1. monoclinic AlRb$_3$O$_3$ in C2/m: r2SCAN highest phonon frequency 784 cm-1, highest longitudinal phonon frequency at gamma 784 cm-1
2. orthorhombic ThAgTlSe$_3$ in Cmcm: r²SCAN+rVV10 highest phonon frequency 198 cm-1, highest longitudinal phonon frequency at gamma 198 cm-1, mean phonon frequency 103 cm-1, Debye temperature of the mean phonon frequency 198 K, widest phonon gap 17 cm-1, zero point energy 19.2 meV/atom